Formula; Symmetry; Case; Method; Remark; Result
Mg2HgZn3Se6; P3m1, No. 156; -; HSEsol; -; computed band gap 1.4 eV
Cu3Te2; R32, No. 155; cell parameters taken from Pd3Te2; DFT-PBEsol; -; "density of states within about 0.2 eV of the Fermi level 0.775 states/eV per atom; Drude plasma energy (mean over directions) 3.136 eV; Drude plasma energy (in the basal plane) 2.713 eV; Drude plasma energy (along c) 3.845 eV; resistivity times mean free path, ρλ (mean over directions) 15.11 10⁻¹⁶ Ω m²; resistivity times mean free path, ρλ (in the basal plane) 17.40 10⁻¹⁶ Ω m²"
RbCrS2; R3m, No. 160; +1% (10-10) biaxial strain; DFT (r2SCAN); -; volume 22 Å³ per atom
Fe4Ag5; I4/mmm; -; MACE-MPA-0 (machine-learned potential); -; formation energy 0.3 eV per atom
GaCl2I; C2/m, No. 12; P = 1.5 GPa; r2SCAN+D3(BJ); -; volume 30 Å³ per atom
ClF3; Cmc2_1, No. 36; -; HSE06+D3(BJ); -; computed smallest direct gap 4.760 eV
ZrCoSi2; R-3m, No. 166; -; DFT (r2SCAN); without LO-TO splitting; highest zone-center phonon frequency 407 cm⁻¹
Cd2ZrO4; Imma, No. 74; -; SevenNet-0 (machine-learned potential); -; bulk modulus 118 GPa
Pt4Ag6LiAu; I4/mmm, No. 139; -; DFT-PBEsol; without LO-TO splitting; highest zone-center phonon frequency 321 cm⁻¹
NbSb; P2_13, No. 198; -; DFT-PBEsol; -; resistivity at 300 K 85 μΩ cm
MgCN2; R-3m, No. 166; -1% (11-20) biaxial strain; hybrid DFT (HSE06); -; volume 11 Å³ per atom
W4Mo2C3Si3; P3m1, No. 156; -; DFT-PBEsol; -; volume 12 Å³ per atom
LaPtZn; P-6m2, No. 187; -; WC; -; "density of states within about 0.2 eV of the Fermi level 0.647 states/eV per atom; mean Fermi velocity 4.639 10⁵ m/s"
ZrTa2Ge2Si4; C222, No. 21; -; DFT-PBEsol; -; bulk modulus 169 GPa
thortveitite-type Ca2As2O7; -; -; DFT (r2SCAN); -; volume 14 Å³ per atom
SrS2; C2/c, No. 15; cell parameters taken from CaS2; DFT-PBEsol; doubtful; "mean electronic relative permittivity 7.406; long-wavelength refractive index (mean over directions) 2.721"